Simulation summary

DFT (PBEsol) gives Se-site Sb in Li4PbSe2I2 (P4/mmm) (25% Sb) a lattice parameter a of 4.684 Å, a unit-cell parameter c of 11.22 Å, an avg. dopant–NN distance (4 neighbors) of 2.771 Å and an atomic volume change ΔΩ/Ω0 of 0.603 %.